Calculated properties

BiLa3O6 [R-3] by r2SCAN => O vacancy formation energy E_vac at the surface 3.55 eV
Hf15AsO32 [P1] by r2SCAN => magnetic moment per atom 0.0 μB/atom
(210)-oriented PtPr surface [Pnma] by r2SCAN => γ_surf 1.0 J/m^2
SnZnCu2Se3S [P1] by r2SCAN => ΔHf -0.5 eV per atom
SnO5S [C2/c] by r2SCAN => G 32 GPa, modulus of elasticity in tension 83 GPa
Bi15YO24 [Pm] by r2SCAN => ΔHf -1.4 eV per atom
ordered Hf2.5Zr0.5N2 [Pmmm] by r2SCAN => magnetic moment per atom 0.0 μB/atom
Gd2Si2O7 [P-1], interstitial Cu by r2SCAN => volume occupied by a single inserted Cu atom 16.4 Å3, change in total cell magnetisation on addition of one copper atom 0.04 μB